TaCr2 (P63/mmc): calculated and measured properties

Lattice constant a. Measurements give 4.925 Å (MgZn2 type (C14), high-temperature form), 4.92 Å (C14) and 4.95 Å (C14). Calculations give 4.89 Å with DFT (PBE), 4.869 Å with r2SCAN meta-GGA and 4.839 Å with DFT (PBEsol).